{"compound": "(10-10) GaInS3 surface", "space_group": "R32, rhombohedral", "system": "5.5 Å thick", "method": "PBEsol", "CBM depth below vacuum [eV]": 4.43}